Compound & Space group & Case & Method & Result \\
\hline
α-quartz SiO2 & - & XPS O 1s signal & HSE06 & binding energy from the valence band top 527.84 eV \\
Sr6YRh(BO3)6 & R-3 & - & r²SCAN & highest phonon frequency 1349 cm-1; highest longitudinal phonon frequency at gamma 1349 cm-1; mean phonon frequency 475 cm-1; Debye temperature of the mean phonon frequency 912 K; widest phonon gap 250 cm-1; zero point energy 88.4 meV/atom \\
BaCdAsF & P4/nmm & conduction electrons & r2SCAN with spin–orbit coupling & Seebeck coefficient at 600 K (doping 1e+18 per cm³) -463 μV/K; Seebeck coefficient at 600 K (doping 1e+19 per cm³) -269 μV/K; Seebeck coefficient at 600 K (doping 1e+20 per cm³) -103 μV/K \\
Y3Ir2In3 & P-62m & - & PBEsol with spin–orbit coupling & highest phonon energy 24 meV \\